Simulation summary

We ran LDA on a (010)-oriented InGa3N2As2 surface [#8] (3.6 Å thick film) and found that its ionization energy is 5.3 eV.
When the (100) surface of Fr4OCl2 [I4/mmm] (11.6 Å film) is calculated with HSE06, the ionization energy is 2.7 eV.